Simulation summary

[r2SCAN] In4AlP4Sb(11-20) surface [Cm], film thickness 8.4 Å: surface energy per unit area = 0.56 J/m^2
[r2SCAN+D3(BJ)-ATM] hcp aluminum(10-11) surface, film thickness 19.6 Å: surface energy per unit area = 1.14 J/m^2 [observed: Al (phase not stated): mean surface energy = 1.08 J/m² (at melting point)]